Ca-Cu-Al compound CaCu<sub>3</sub>Al<sub>2</sub> (space group Cmmm, #65) by r2SCAN => crystallographic density D<sub>x</sub> 4.91 g/cm^3, ΔE vs. competing phases 12 meV per atom, cohesive energy per atom 3.79 eV atom⁻¹, density of states at the Fermi energy 0.37 per eV per atom
AgCu<sub>5</sub>Ge<sub>5</sub>BO<sub>18</sub> (space group P1, #1) by r2SCAN+U => crystallographic density D<sub>x</sub> 3.67 g/cm^3
copper molybdate-III by r2SCAN+U => crystallographic density D<sub>x</sub> 5.56 g/cm^3, ΔE vs. competing phases -9 meV per atom
potassium copper sulfide KCu<sub>7</sub>S<sub>4</sub> (space group P1, #1) by r2SCAN => crystallographic density D<sub>x</sub> 5.21 g/cm^3, ΔE vs. competing phases 27 meV per atom, cohesive energy per atom 3.71 eV atom⁻¹
Zn<sub>8</sub>SeS<sub>7</sub> (space group P3m1, #156) by r2SCAN+rVV10 => crystallographic density D<sub>x</sub> 4.35 g/cm^3, cohesive energy per atom 3.30 eV atom⁻¹
tantalum tungsten sulfide Ta<sub>3</sub>WS<sub>8</sub> (space group Cm, #8) by r2SCAN+rVV10 => crystallographic density D<sub>x</sub> 7.10 g/cm^3, ΔE vs. competing phases 1 meV per atom, cohesive energy per atom 5.97 eV atom⁻¹, density of states at the Fermi energy 0.23 per eV per atom
nickel platinum boride Ni<sub>8</sub>Pt<sub>8</sub>B (space group I4/mmm, #139) by r2SCAN => crystallographic density D<sub>x</sub> 15.61 g/cm^3, ΔE vs. competing phases 38 meV per atom, cohesive energy per atom 5.35 eV atom⁻¹, density of states at the Fermi energy 0.82 per eV per atom
Sc3B3NH (space group R-3m) by r2SCAN => crystallographic density D<sub>x</sub> 3.74 g/cm^3, ΔE vs. competing phases 20 meV per atom, cohesive energy per atom 5.88 eV atom⁻¹, density of states at the Fermi energy 0.27 per eV per atom